Q: What does r²SCAN+rVV10 give for an F atom (in ClF, which has no bond to the surface; bonded to Cl) of reacted ClF3 (split into ClF2 (with no bond to the surface) and F (on H)) on AlN(0001), with NH2 on three in four of the top Al atoms and NH3 on the rest (coverage 1.00 per nm²) (remark: the slab has an unscreened polarization field; other products may be lower)?
A: The bond length d(F-Cl) is 1.75 Å and the height h above the top non-H atom of the adsorbate-free slab is 2.8 Å.

Task: estimate the r²SCAN+rVV10 result for an F atom (in ClF; bonded to Cl) of reacted ClF3 (split into ClF2 (on In and O) and F (on In)) on bare (111) slab of bixbyite-phase In2O3 (coverage 0.56 × 10¹⁴ cm⁻²) (remark: other products may be lower).
Answer: bond length d(F-Cl) 1.69 Å and height h above the top non-H atom of the adsorbate-free slab 2.9 Å